First-principles data

Task: estimate the GFN1-xTB (tight binding) result for WS3 in Pm-3m (+4.5% biaxial strain in the (001) plane).
Answer: average volume per atom 27.5 Å^3/atom